Computed values

HSE run on B4CO4(1 1 0) slab [No. 82], 4.0 Å thick film finished: conduction band minimum below the vacuum level = 3.37 eV
HSE03 run on Ca2AsH(0 0 1) slab [No. 129], 8.1 Å thick film finished: conduction band minimum below the vacuum level = 1.36 eV
HSE12s run on Mo2W3S10, neutral V_{S} (site 4 of 5) in a sheet, 30-atom supercell finished: conduction band minimum below the vacuum level = 4.59 eV
LDA run on Ga5P2Sb3 [Imm2], (100) surface, 8.3 Å film finished: conduction band minimum below the vacuum level = 4.23 eV
r²SCAN run on AgRaSF(1 0 0) slab [No. 129], 4.3 Å thick film finished: conduction band minimum below the vacuum level = 2.49 eV
r²SCAN run on Zn2MgO3, slab model of the (10-10) surface, film thickness ~10 Å, {211}-oriented with respect to the parent cubic axes, Sn in place of the outermost Zn finished: conduction band minimum below the vacuum level = 4.21 eV
r²SCAN run on MgO(11-20) slab [No. 186], 6.5 Å thick film finished: conduction band minimum below the vacuum level = 2.23 eV [experiment: MgO (Fm-3m): electron affinity = 1.2 eV]
HSE run on Zn3HgS3Se(11-20) slab [No. 160], 9.8 Å thick film finished: conduction band minimum below the vacuum level = 3.92 eV